DFT results

CuAlAsCl (R3m) by r²SCAN+rVV10 (remark: doubtful) -> electronic density of states near the Fermi level (within about 0.2 eV) 0.152 states/eV per atom, average Fermi velocity 9.449 10⁵ m/s
nickel antimonide (Fm-3m) by LDA -> electronic density of states near the Fermi level (within about 0.2 eV) 0.609 states/eV per atom, average Fermi velocity 9.174 10⁵ m/s, total energy with respect to the P63/mmc structure 296.1 meV per atom
In2GaP2Bi (P3m1), -1.5% biaxial strain in the (0001) plane, other dimensions held by r²SCAN -> electronic density of states near the Fermi level (within about 0.2 eV) 0.021 states/eV per atom
YbSnWO6 (P4mm) by PBEsol (remark: doubtful) -> electronic density of states near the Fermi level (within about 0.2 eV) 0.701 states/eV per atom
ordered W0.5Mo0.5N (Pmm2) by PBEsol -> electronic density of states near the Fermi level (within about 0.2 eV) 0.510 states/eV per atom
Ba3Al2Si2 (barium aluminum silicide) (Immm), -1.5% biaxial strain in the (100) plane by PBE -> electronic density of states near the Fermi level (within about 0.2 eV) 0.451 states/eV per atom, E(ε) − E(0) 3.607 meV per atom, average in-plane stress (σxx + σyy)/2 (tensile > 0) -1.278 GPa
hcp Cu (P63/mmc), started as P-3m1 by PBEsol -> electronic density of states near the Fermi level (within about 0.2 eV) 0.340 states/eV per atom, average Fermi velocity 9.401 10⁵ m/s
Fe2Ni (P-3m1), -3.6% biaxial strain in the (0001) plane by WC -> electronic density of states near the Fermi level (within about 0.2 eV) 1.319 states/eV per atom, average Fermi velocity 2.698 10⁵ m/s, spin polarization near EF -39.74 %, highest spin moment of any atom 2.400 μ_B